First-principles data

At the r2SCAN with semicore states level, an O atom (bonded to 1 In and 2 Zn at 1.86 to 2.03 Å) in amorphous 5:1:6 indium-gallium-zinc oxide (defect-free, quenched sample 5) (remark: such values missed their lab check; a learned potential made the glass) shows a ¹⁷O C_Q of 4.18 MHz.